Calculated properties

* orthorhombic Zn2Na2Si2O7 (space group Ama2), hole carriers: HSE06+SOC thermoelectric power (TEP) at 300 K with doping of 1e+18 per cubic centimetre 747 μV/K, thermoelectric power (TEP) at 300 K with doping of 1e+19 per cubic centimetre 549 μV/K, thermoelectric power (TEP) at 300 K with doping of 1e+20 per cubic centimetre 352 μV/K, thermoelectric power (TEP) at 300 K with doping of 1e+21 per cubic centimetre 163 μV/K
* Na5Nd4Si4O16F (space group I-4): r2SCAN meta-GGA (remark: signs depend on the cell's orientation) piezoelectric modulus d14 -0.8 pC/N, piezoelectric modulus d15 -0.6 pC/N, piezoelectric modulus d31 -0.3 pC/N, piezoelectric modulus d36 -7.0 pC/N
* cubic perovskite MgRbF3: r2SCAN meta-GGA highest longitudinal-optic (LO) polar mode frequency 507 1/cm
* Li5GaO4 (space group Pbca), at 600 K: r2SCAN meta-GGA third- to second-order force ratio F3/F2 in percent at classical thermal displacements 29, 4ph percentage of the scattering rate of heat-carrying modes 7, off-diagonal contribution to lattice thermal conductivity in percent 33
* tetragonal In2Te3 (space group I4_1md): HSE06+SOC intrinsic charge-carrier density (ni, 900 K) 2.5e+15 cm⁻³
* monoclinic UCr2Cs2Se6 (space group C2/m), T/K = 300: r2SCAN+rVV10 50% quantile of the κL-weighted phonon frequency distribution for a 100 nm grain size 39 1/cm, 90% quantile of the κL-weighted phonon frequency distribution for a 100 nm grain size 114 1/cm
* orthorhombic Ba4P3 (space group Pbam): r2SCAN+rVV10 (remark: without LO-TO splitting) maximum zone-center phonon frequency (no LO-TO splitting) 400 1/cm
* tetragonal SmOBr (space group P4/nmm): r2SCAN and r2SCAN+rVV10 εs 11.7